According to r2SCAN, MnCaSbH (P4/nmm, no. 129) (remark: not the ground state) has a density of states within about 0.4 eV of the Fermi level of 0.454 states/eV per atom, a spin polarisation near the Fermi level of -14.41 % and a largest spin moment on one atom of 3.447 μB.
At the r2SCAN level, ordered LaZr0.5Ti0.5Si0.5Ge0.5 (P2221, no. 17) (1/1 superlattice) shows a density of states within about 0.4 eV of the Fermi level of 1.127 states/eV per atom.
According to HISS+SOC, Pb3Ir2 (P-3m1, no. 164) has a density of states within about 0.4 eV of the Fermi level of 0.423 states/eV per atom.
According to r2SCAN, TaPdPtNi (P4/mmm) (2 + 2 superlattice) has a density of states within about 0.4 eV of the Fermi level of 0.443 states/eV per atom.
At the TM level, MgPt2In (P4/mmm) shows a density of states within about 0.4 eV of the Fermi level of 0.304 states/eV per atom.
At the LDA level, CrCuTe2 (R-3m, no. 166) shows a density of states within about 0.4 eV of the Fermi level of 0.219 states/eV per atom, a spin polarisation near the Fermi level of 72.84 % and a largest spin moment on one atom of 3.088 μB.
At the PBEsol level, BiIn4Au4Sb (P-3m1, no. 164) (2/2 superlattice) shows a density of states within about 0.4 eV of the Fermi level of 0.428 states/eV per atom.
At the SG4 level, SnZnTe2 (P-3m1, no. 164) (3/3 superlattice) shows a density of states within about 0.4 eV of the Fermi level of 0.255 states/eV per atom.
According to SG4, Zn2Ir2VTiMg2 (Pmn21, no. 31) (2/2 superlattice) has a density of states within about 0.4 eV of the Fermi level of 0.607 states/eV per atom.
At the PBEsol level, cobalt distannide (CoSn2) (I4/mcm, no. 140) shows a density of states within about 0.4 eV of the Fermi level of 0.561 states/eV per atom.
At the r2SCAN level, IrPtSi2 (Pmc21) (3 + 3 superlattice) shows a density of states within about 0.4 eV of the Fermi level of 0.201 states/eV per atom.
According to v2-sregTM, AmLaI6 (P-3, no. 147) (2/2 superlattice) (remark: doubtful) has a density of states within about 0.4 eV of the Fermi level of 0.899 states/eV per atom and a spin polarisation near the Fermi level of 83.87 %.
According to optB86b-vdW, ordered Cr3Sn0.5Ge0.5 (P-3m1, no. 164) (2/2 superlattice) has a density of states within about 0.4 eV of the Fermi level of 1.214 states/eV per atom.
At the MS1 level, ZnY3Mg2 (P-3m1, no. 164) shows a density of states within about 0.4 eV of the Fermi level of 0.910 states/eV per atom.
At the r2SCAN level, Sn2Ti4CP (P-3m1, no. 164) (1/1 superlattice) shows a density of states within about 0.4 eV of the Fermi level of 0.567 states/eV per atom.
At the PBEsol level, Pt3Ni3Ti4 (Amm2, no. 38) (1/1 superlattice) shows a density of states within about 0.4 eV of the Fermi level of 0.750 states/eV per atom.
At the TM level, IrCo3 (Imm2) shows a density of states within about 0.4 eV of the Fermi level of 1.040 states/eV per atom, a spin polarisation near the Fermi level of -30.65 % and a largest spin moment on one atom of 1.753 μB.
According to HSE06, Zr3ScP2 (I4mm, no. 107) has a density of states within about 0.4 eV of the Fermi level of 0.492 states/eV per atom.
According to OFR2, ordered Ba0.5Ca0.5Au3Ga (P4mm, no. 99) (2/2 superlattice) has a density of states within about 0.4 eV of the Fermi level of 0.416 states/eV per atom.
At the LDA (VWN) level, Al2Ni (Fm-3m, no. 225) shows a density of states within about 0.4 eV of the Fermi level of 0.433 states/eV per atom.
According to PBEsol, Zr6CdIn (F4132) (2 + 2 superlattice) (remark: doubtful: the average over energy may be far from the value at the Fermi level itself, and can even change the other way) has a density of states within about 0.4 eV of the Fermi level of 0.956 states/eV per atom.
According to r2SCAN, PtNiPd2Si2 (P21/m, no. 11) (4/4 superlattice) (remark: doubtful: the k-mesh, or the interpolation on it, may be too coarse) has a density of states within about 0.4 eV of the Fermi level of 0.211 states/eV per atom.
At the MGGAC level, Ga2Pt2Rh (Cmmm, no. 65) shows a density of states within about 0.4 eV of the Fermi level of 0.276 states/eV per atom.
At the LDA level, Nb2Se3 (P21/m, no. 11) shows a density of states within about 0.4 eV of the Fermi level of 0.497 states/eV per atom.